Calculated properties

## amorphous SiO2 with 4.1 OH/nm², band of the umbrella of CH3 bonded to C (mixed with the wag of CH2 bonded to C and N; one mode per cell) at the reacting site after the step O-H* + (O)2Hf(NEtMe)2* → (O)3Hf(NEtMe)* + HNEtMe (earlier: Hf(NEtMe)4 binds at O-H and loses NEtMe as HNEtMe, then the grafted group loses NEtMe as HNEtMe to another O-H), cell area 1.5 nm²
r2SCAN+rVV10 results
remark: one small patch, and a learned potential made the glass; the product may have lower forms
share of the named motion in the band: 72 %